Compound & Symmetry & System & Theory & Remark & Result \\
\hline
MgMnPt2 & Cmmm & - & PBEsol & doubtful: it relaxed to a cell whose proportions differ from the given one's by over 8% & DOS near E_F (about ±0.4 eV) 0.404 states/eV per atom; spin polarisation of the electronic states near the Fermi level 3.51 %; ω_max(Γ) of the simulation cell 310.0 1/cm; largest atomic spin magnetic moment 3.790 Bohr magnetons \\
ScAgS2 & P-3m1 & same cell size and shape as ScAgSe2 & WC & - & computed bandgap 1.28 eV \\
Ti2Mg & C2/m & - & r²SCAN & doubtful: the average over energy may be far from the value at the Fermi level itself, and can even change the other way & DOS near E_F (about ±0.4 eV) 0.647 states/eV per atom \\
AlIn3P4 & Cm & - & PBEsol & - & polycrystalline longitudinal sound velocity 5.223 km s⁻¹; v_t (polycrystal) 2.828 km s⁻¹; Θ_D (elastic) 325.8 K \\
Sc3Al4Ge2 & P-62m & - & PBEsol & - & lowest zone-center optical phonon frequency (negative if imaginary) 141.3 1/cm; basal-plane ρ_e-ph at 300 K 76.39 μΩ·cm; phonon-limited resistivity along the c axis at 300 K 60.53 μΩ·cm; EPC constant λ 0.440; mean free path of electrons at 300 K 3.489 nm \\
Pr2Co3CuB4 & C222 & - & PBEsol+SOC & doubtful: the cell and its end members may not have kept one structure & energy of mixing ΔE_mix (reference states: PrCo2B2 and PrCu2B2, both in space group I4/mmm) 48.60 meV/atom \\
CsCaH2F & P4/mmm & - & SOGGA & - & conduction-band effective mass 0.42 m0 \\
Mg3Pt6CoNi2 & C2/m & - & r2SCAN+rVV10 & - & total magnetic moment per atom 0.39 μB per atom \\